Computed values

r2SCAN+rVV10 shifted to the HSE06 gap predicts that Cs3InO3 in P21/c, monoclinic has a refractive index at 589 nm in a direction 36° from the a axis of 1.86, a RI at 589 nm (along b) of 1.89 and an index of refraction at 589 nm for light polarized 41° from the c-axis of 1.89.
r2SCAN+U+rVV10 shifted to the HSE06 gap gives Br6PbTlV in P312, trigonal a refractive index for 589 nm light polarised normal to the c axis of 2.54 and a c-axis refractive index at 589 nm of 2.12.
r2SCAN+rVV10 shifted to the HSE06 gap gives NdRbS2 in R-3m, rhombohedral a refractive index for 589 nm light polarised normal to the c axis of 2.30 and a c-axis refractive index at 589 nm of 2.17.
r2SCAN shifted to the HSE06 gap+SOC predicts that Li2PbSiSe2S2 in C2 has an index of refraction at 589 nm for light polarized 49° from the c-axis of 2.99, a RI at 589 nm (along b) of 3.17 and a refractive index at 589 nm in a direction 11° from the a axis of 3.44.
r2SCAN shifted to the HSE06 gap gives AgO8P2Sr2 in C2/m, monoclinic an index of refraction at 589 nm for light polarized 8° from the c-axis of 1.66, a principal refractive index at 589 nm (axis close to the bc-plane normal) of 1.92 and a RI at 589 nm (along b) of 2.87.
r2SCAN+rVV10 shifted to the HSE06 gap predicts that BaBr6K2 in P-1, triclinic has a refractive index at 589 nm in a direction 34° from the a axis of 1.74, an index of refraction at 589 nm for light polarized 53° from the c-axis of 1.75 and a refractive index at 589 nm for light polarized at 53° to b of 2.94.
r2SCAN+U shifted to the HSE06 gap gives MgO4Ti2 in P1, triclinic an index of refraction at 589 nm for light polarized 15° from the c-axis of 2.43, a n(589 nm, E nearly ⊥ ac) of 2.47 and a refractive index at 589 nm in a direction 15° from the a axis of 2.56.
r2SCAN shifted to the HSE06 gap predicts that BiHo2Na3O6 in C2/m, monoclinic has an index of refraction at 589 nm for light polarized perpendicular to the ab-plane of 1.96, a RI at 589 nm (along b) of 2.09 and a refractive index along the a axis at 589 nm of 2.09.
r2SCAN+U shifted to the HSE06 gap gives Ca2MgMn2O8·2H2O in P-1 a refractive index at 589 nm in a direction 40° from the a axis of 1.93, a refractive index at 589 nm in a direction 50° from the a axis of 1.96 and a refractive index at 589 nm for light polarized at 35° to b of 2.07.
r2SCAN+rVV10 shifted to the HSE06 gap predicts that Br5InTl2 in I4mm, tetragonal has a refractive index for 589 nm light polarised normal to the c axis of 2.06 and a c-axis refractive index at 589 nm of 1.99.
r2SCAN+rVV10 shifted to the HSE06 gap gives CsLiSe3Ti in Cmcm, orthorhombic a refractive index along the a axis at 589 nm of 2.93, a RI at 589 nm (along b) of 2.80 and a c-axis refractive index at 589 nm of 4.27.
r2SCAN shifted to the HSE06 gap predicts that CsF6KNb in P-31c, trigonal has a refractive index for 589 nm light polarised normal to the c axis of 1.43 and a c-axis refractive index at 589 nm of 1.42.